With DFT (PBEsol), we obtain for zinc at the aluminum position (Zn_{Al}) in AlNaSi (P4/nmm, no. 129) (+0.75% (001) epitaxial strain, dopant fraction 1/8) a lattice parameter along the a axis of 4.133 angstrom, a unit-cell edge length c of 7.300 angstrom, a ⟨d_NN⟩ (dopant site, 4-fold coordination) of 2.584 angstrom and a volume change per atom of 0.387 %.
Calculations on the (010) surface of Al2PAs (Cm) (6.0 Å film) with r2SCAN meta-GGA (remark: doubtful: it includes the strain energy of another functional's geometry) yield a surface energy of 1.00 J/m^2.
Calculations on a (111) film of CaCl2 (t ≈ 8 Å, outermost Cl atoms replaced with Br) with DFT (PBEsol) yield an ionization potential of 7.40 eV.
With MS2, we obtain for the (001) surface of rock-salt MgS (Fm-3m, no. 225) (thickness t = 5.2 Å) a CBM depth below vacuum of 2.18 eV.
Calculations on the (001) surface of strontianite (SrCO3) (Pnma) (12.8 Å film) with DFT (PBE) yield a mean distance to the closest neighbouring atom of 1.547 angstrom, a separation of the film's two opposite outermost atomic planes of 11.29 angstrom and a shortest interatomic distance d_min of 1.283 angstrom.
With DFT (PBEsol), we obtain for aluminum at the germanium position (Al_{Ge}) (site 3 of 5) in SiGe5N8 (Pm, no. 6) (1 out of 10) a lattice parameter along the a axis of 7.971 angstrom, a unit cell dimension b of 3.047 angstrom, a unit-cell edge length c of 7.999 angstrom, a ⟨d_NN⟩ (dopant site, 4-fold coordination) of 1.842 angstrom and a volume change per atom of 0.335 %.
With PET-OMat-S (machine-learned potential), we obtain for the (010) surface of Li4Cl3Br (C2/m, no. 12) (thickness t = 9.1 Å) a surface energy of 0.28 J/m^2.
Calculations on MnFeCo (P3m1) with PET-OMat-S (machine-learned potential) yield an E_form of 0.07 eV/atom.